DFT results

| Formula | Symmetry | Case | Method | Remark | Result | experimental value |
|---|---|---|---|---|---|---|
| NaCaHfNbO6 | F-43m | - | mBJ | - | calculated band gap 3.61 eV | - |
| Na6Si2O7 | C2/m | - | MACE-MPA-0 (machine-learned potential) | without LO-TO splitting | highest zone-center phonon frequency 1030 cm⁻¹ | - |
| NiBaGe$_{2}$ | R$\bar{3}$m, No. 166 | - | TM | - | density of states within about 0.2 eV of the Fermi level 0.433 states/eV per atom; mean Fermi velocity 5.200 10⁵ m/s | - |
| ZrFeCo4 | F-43m | - | PBEsol | - | density of states within about 0.2 eV of the Fermi level 1.092 states/eV per atom; spin polarisation near the Fermi level -63.81 %; largest spin moment on one atom 2.755 μB; magnetocrystalline anisotropy (positive for an easy axis) 0.000 meV/atom; magnetocrystalline anisotropy per volume (positive for an easy axis) 0.000 MJ/m³; orbital moment of the most magnetic element 0.077 μB | - |
| ErAl2 | Fd-3m | +2.4% biaxial strain in the (001) plane | SevenNet-0 (machine-learned potential) | - | energy relative to the unstrained cell 8.276 meV/atom; mean in-plane stress, positive in tension 2.738 GPa | - |
| Y$_{6}$Mg$_{2}$N | Fm$\bar{3}$m, No. 225 | -0.8% (001) biaxial strain | r²SCAN | - | density of states within about 0.2 eV of the Fermi level 0.792 states/eV per atom; energy relative to the unstrained cell 1.052 meV/atom; mean in-plane stress, positive in tension -0.787 GPa | - |
| Pd$_{3}$Cr | I4/mmm, No. 139 | under 5 GPa | PBEsol | - | density of states within about 0.2 eV of the Fermi level 1.242 states/eV per atom; spin polarisation near the Fermi level 55.87 %; largest spin moment on one atom 2.555 μB | - |
| CuGdSTe | R$\bar{3}$m, No. 166 | +1% uniaxial strain parallel to [0001] | r²SCAN | - | hole mass (harmonic mean over directions) 0.462 m_e; largest spin moment on one atom 6.763 μB | - |
| Sb2RuTiO6 | C2/m | - | MACE-MPA-0 (machine-learned potential) | - | formation energy -1.50 eV per atom | - |
| VMnCsF$_{6}$ | P312, No. 149 | - | r²SCAN | - | density 3.485 g/cm³; mean distance to the nearest neighbour 2.087 Å; lattice constant a 5.516 Å; lattice constant c 6.379 Å; mean distance from the Cs site to its 6 nearest neighbours 2.983 Å | - |
| Ba$_{3}$GeO | Pm$\bar{3}$m, No. 221 | - | PBEsol | - | bulk modulus 42 GPa | - |
| NdPd2Sn2 | I4/mmm | -3% uniaxial strain along [100], other dimensions held | HSEsol | - | calculated band gap 0.00 eV | - |
| MnNi5Cu6 | Immm | at 6 GPa | r2SCAN+rVV10 | - | density of states within about 0.4 eV of the Fermi level 0.828 states/eV per atom; spin polarisation near the Fermi level -41.87 %; largest spin moment on one atom 3.786 μB | - |
| HgAsSb | P3m1 | +2% biaxial strain in the (0001) plane | LDA | - | calculated band gap 0.00 eV | - |
| ordered Hf$_{0.8}$Zr$_{0.2}$Co | P4/mmm, No. 123 | - | PET-OMat-S (machine-learned potential) | - | formation energy -0.38 eV per atom | - |
| WFeB2 | Pnma | - | PET-OMat-S (machine-learned potential) | - | volume 9.2 Å³ per atom | - |
| CrRb$_{3}$O$_{4}$ | I$\bar{4}$2m, No. 121 | - | WC | - | density of states within about 0.2 eV of the Fermi level 0.590 states/eV per atom; spin polarisation near the Fermi level 100 %; largest spin moment on one atom 0.841 μB | - |
| Ru$_{2}$CaSrO$_{6}$ | P4/mmm, No. 123 | lattice parameters set to SrCaSn$_{2}$O$_{6}$ values | HSE06 | - | net magnetic moment 0.44 μB per atom | - |
| B20 manganese monogermanide | - | -3% uniaxial strain parallel to [001] | HSE12s | - | net magnetic moment 1.53 μB per atom | unstrained MnGe (B20, P213): saturation moment per atom = 0.95 μB (in a saturating field, 5 K, approximate; field-induced technical saturation above about 13 T, helimagnet, magnetization curves) |
| SnScBaF | P4/nmm, No. 129 | - | r²SCAN | - | elastic constant C33 43.47 GPa; elastic constant C44 23.10 GPa; Poisson's ratio (Hill average) 0.277; longitudinal speed of sound in a polycrystal 3.763 km/s; transverse speed of sound in a polycrystal 2.090 km/s; elastic Debye temperature 229.1 K | - |
| SnMg$_{3}$Si$_{2}$O$_{8}$ | C2/m, No. 12 | +2% equibiaxial strain in (100), other strain components zero | PBEsol+D3 | - | calculated smallest direct gap 2.592 eV | - |
| Mo$_{2}$CrNbC$_{2}$N$_{2}$ | P$\bar{3}$m1, No. 164 | +1.5% uniaxial strain parallel to [11$\bar{2}$0] | PBEsol | - | volume 9.9 Å³ per atom | - |
| NiRhPrGeSb | P4/nmm, No. 129 | lattice parameters set to PrRhNiSnSb values | PBEsol | - | density of states within about 0.2 eV of the Fermi level 2.151 states/eV per atom; spin polarisation near the Fermi level 73.24 %; largest spin moment on one atom 2.005 μB | - |
| ZnMnLa$_{2}$As$_{2}$S$_{2}$ | P$\bar{4}$m2, No. 115 | +1% (100) biaxial strain | LDA | - | net magnetic moment 0.00 μB per atom | - |
| ordered Mo$_{0.25}$W$_{0.75}$S$_{2}$ | Imm2, No. 44 | under uniaxial strain of -1.5% in the [100] direction, other dimensions fixed | r2SCAN+D3(BJ) | doubtful | mean electron effective mass 0.56 electron masses | - |
| Ti2SiPTe2 | P-4m2 | - | LDA | without LO-TO splitting | highest zone-center phonon frequency 394 cm⁻¹ | - |
| CsS3F | R3m | - | PBEsol | - | volume 34.6 Å³ per atom | - |
| InTe$_{2}$ | P$\bar{3}$m1, No. 164 | -0.5% (10$\bar{1}$0) biaxial strain | MACE-MPA-0 (machine-learned potential) | doubtful: this method may have relaxed the cell to another structure than the given one | energy relative to the unstrained cell -8.481 meV/atom; mean in-plane stress, positive in tension -0.086 GPa | - |
| Bi$_{4}$Sr$_{4}$K$_{2}$RbCs | I4mm, No. 107 | - | GLLB-SC | - | calculated smallest direct gap 2.207 eV | - |
| Co$_{2}$Pt$_{2}$GeSi$_{3}$ | Pm, No. 6 | - | MACE-MPA-0 (machine-learned potential) | - | bulk modulus 177 GPa | - |
| BiBa$_{5}$AsO$_{2}$ | Cm, No. 8 | - | SevenNet-0+D3(BJ) (machine-learned potential) | - | lowest optical phonon at the zone centre (negative if imaginary) 41.74 cm⁻¹ | - |
| Ru$_{2}$TiTa | Pmma, No. 51 | +1.5% equibiaxial strain in (010), other strain components zero | r²SCAN | - | mean distance to the nearest neighbour 2.590 Å; shortest distance from Ta to its first shell of neighbours 2.600 Å; longest distance from Ta to its first shell of neighbours 3.259 Å | - |